First-principles data

We ran r²SCAN with spin–orbit coupling on cubic ScZrMn4 in F-43m, #216 and found that its Mn orbital moment for magnetization along the a axis is 0.006 μ_B and its Mn orbital moment for magnetization along the b axis is 0.006 μ_B. When hexagonal NiPt3 in P-6m2, #187 is calculated with DFT-r2SCAN, the total magnetic moment per atom is 0.4 μB/atom.